Calculated properties

C9H9NO2 (P-1) (+2.4% biaxial strain parallel to (001), zero out-of-plane strain) was studied in DD-RSH-CAM, where its theoretical band gap equals 5.83 eV.